When the (100) surface plane of RbGdTe4 in P4/nbm (terminated by 2 Te over RbGd) is calculated with r²SCAN+rVV10, the surface energy is 0.52 J/m2.
When the (100) surface plane of La4GeSb2Se in P2/m (terminated by half a layer of SbSe over 2 La) is calculated with r²SCAN+rVV10, the surface energy is 1.25 J/m2.
When the (010) surface plane of CuSe in Cmcm (terminated by Cu over half a layer of Se, 2 Cu and 2 Se) is calculated with r²SCAN, the surface energy is 0.35 J/m2.
When the (01-12) surface plane of Co3Ga4 in R-3m (terminated by half a layer of Co over 2 Ga) is calculated with r²SCAN, the surface energy is 1.56 J/m2.
We ran r²SCAN on the (110) surface of KAu(SO4)2 in C2/c (ending in K over 2 O) and found that its surface energy is 0.24 J/m2.
When the (211) surface plane of YMoB4 in Pbam (terminated by YMoB4 over YMoB4) is calculated with r²SCAN, the surface energy is 2.48 J/m2.
When the (001) surface plane of C8H16CoO12 in P-1 (terminated by H over H and O) is calculated with r²SCAN+U+rVV10, the surface energy is 0.26 J/m2.
We ran r²SCAN+U on the (11-20) surface plane of Na2UF6 in P-3 (terminated by half a layer of F over half a layer of F and F) and found that its surface energy is 0.48 J/m2.
When the (103) surface plane of Sr4In2N in I41/amd (terminated by 2 Sr over In) is calculated with r²SCAN, the surface energy is 0.66 J/m2.
When the (010) surface plane of GeSe2 in Ibam (terminated by Se over Ge) is calculated with r²SCAN+rVV10, the surface energy is 0.14 J/m2.
When the (100) surface plane of MgCu2-type BaRh2 (terminated by half a layer of Rh over Ba) is calculated with r²SCAN, the surface energy is 0.99 J/m2.
We ran r²SCAN+U on the (10-12) surface plane of BiCoSeO6 in P-31c (terminated by 3 O over O) and found that its surface energy is 0.86 J/m2.
When the (11-20) surface of ZnAl10O16 in R3m (ending in half a plane of Al4O8 over ZnAl6O8) is calculated with r²SCAN, the surface energy is 1.90 J/m2.
We ran r²SCAN on the (111) surface plane of inverse perovskite Sc3InN (terminated by half a layer of N over Sc3In) and found that its surface energy is 1.80 J/m2.
When the (110) surface of CoCrO4 in Cmcm (ending in O over Cr and 2 O) is calculated with r²SCAN+U, the surface energy is 0.78 J/m2.
We ran r²SCAN+rVV10 on the (0001) surface plane of Ca3Mg2Cu2Sb4 in P-3m1 (terminated by Mg over Sb) and found that its surface energy is 0.71 J/m2.
We ran r²SCAN+rVV10 on the (001) surface plane of CuBi in Pmma (terminated by Bi over Bi and Cu) and found that its surface energy is 0.24 J/m2.
When the (0001) surface plane of Sr4Nb2O9 in P63/m (terminated by half a layer of Sr over 3 O) is calculated with r²SCAN, the surface energy is 0.80 J/m2.
We ran r²SCAN+rVV10 on the (0001) surface of BiGeTe3 in P-31m (ending in 3 Te over Ge) and found that its surface energy is 0.14 J/m2.
When the (01-12) surface plane of AgCoS2 in R-3m (terminated by S over AgCo) is calculated with r²SCAN, the surface energy is 0.59 J/m2.
When the (001) surface plane of Ag3BiTe4 in C2/m (terminated by half a layer of AgBi over Te) is calculated with r²SCAN+rVV10, the surface energy is 0.53 J/m2.
We ran r²SCAN on the (100) surface plane of MgPdSi in P21/c (terminated by Pd over MgSi) and found that its surface energy is 1.18 J/m2.
We ran r²SCAN on the (100) surface plane of Ca3BN3 in P4/mmm (terminated by half a layer of Ca2N over CaBN2) (remark: The ionisation energy lies outside the usual range, so it may be wrong) and found that its surface energy is 1.00 J/m2.
We ran r²SCAN on the (010) surface plane of Ti2Sn3 in Cmce (terminated by Sn over Ti, Sn, Ti, Sn and Sn) and found that its surface energy is 1.15 J/m2.